Computed values

Y4C7 (space group P21/c), Al on C's site, site 4e at 0.3 0.65 0.24, in the growth that favours it most / r2SCAN with HSE06 band edges / energy of formation for net charge +1 with the electron chemical potential at the VBM 3.90 eV / energy of formation for net charge 0 with the electron chemical potential at the VBM 3.40 eV / energy of formation for net charge -1 with the electron chemical potential at the VBM 3.74 eV